Computed values

| formula | space group | theory | result | experimental value |
|---|---|---|---|---|
| T-CuLa2O4 | I4/mmm, No. 139 | HSE06 | electronic permittivity 4.80; refractive index 2.19; birefringence 0.011; reflectance below the gap 0.139; electronic polarisability 12.6 Å³ per formula unit | CuLa2O4 (Cmce): electronic permittivity = 5 |
| Rb3PO4 | Pnma | HSE06 | electronic permittivity 2.37; refractive index 1.54; birefringence 0.005; reflectance below the gap 0.045; electronic polarisability 11.4 Å³ per formula unit | - |
| tetragonal Bi2Ni4Hf3Sb2 | I-42m, No. 121 | r²SCAN | electronic permittivity 18.7; ionic permittivity 3.69; refractive index 4.32; birefringence 0.000; reflectance below the gap 0.390; electronic polarisability 46.0 Å³ per formula unit | - |
| orthorhombic-I HfO2 | Pbca | r²SCAN | electronic permittivity 4.73; ionic permittivity 15.9; refractive index 2.18; birefringence 0.053; reflectance below the gap 0.137; electronic polarisability 4.39 Å³ per formula unit | HfO2 (phase not stated): electronic permittivity = 4 (refractive index squared), refractive index = 1.95 (infrared) |